DFT results

At the r2SCAN+D4 level, SrCaCdAsSb (Cmc21) (-2% uniaxial strain along [100]) shows a calculated smallest direct gap of 0.875 eV.
At the evGW0@r2SCAN level, ZrTiGeS<sub>6</sub> (P3m1) shows a calculated smallest direct gap of 1.861 eV.
According to HISS, Sb2OSe2 (C2/m) has a calculated smallest direct gap of 1.725 eV.
According to TASK, AgAuAl<sub>2</sub>O<sub>4</sub> (P-6m2) (uniaxially strained by +2% along [0001]) has a calculated smallest direct gap of 2.749 eV.
At the B3PW91 level, K<sub>3</sub>Nb<sub>2</sub>BiO<sub>9</sub> (P-3m1) shows a calculated smallest direct gap of 3.434 eV.
According to DFT (r2SCAN), α-SnS (uniaxially strained by -1% along [001]) has a calculated smallest direct gap of 1.495 eV. In experiments on unstrained SnS (orthorhombic, Pnma), the smallest direct gap is 1.3 eV (approximate).
According to DD-r2SCANH, Cs<sub>2</sub>Rb<sub>2</sub>BeAsP (R3m) ((0001) in-plane biaxial strain of +1.5%) has a calculated smallest direct gap of 2.270 eV.
At the optB88-vdW level, CsAg2RhF6 (R-3) (+1.6% uniaxial strain along [11-20], other dimensions held) shows a calculated smallest direct gap of 1.677 eV.
According to GLLB-SC, CsO (Cmce) has a calculated smallest direct gap of 5.153 eV.
At the hybrid DFT (HSE06) level, Cd<sub>2</sub>Zn<sub>3</sub>S<sub>3</sub>Se<sub>2</sub> (Imm2) ((010) in-plane biaxial strain of +3%) shows a calculated smallest direct gap of 1.974 eV.
At the DD-r2SCANH level, HfZr<sub>2</sub>SiC<sub>4</sub> (P3m1) shows a calculated smallest direct gap of 1.614 eV.
According to HISS, SnSi3 (Cm) has a calculated smallest direct gap of 1.308 eV.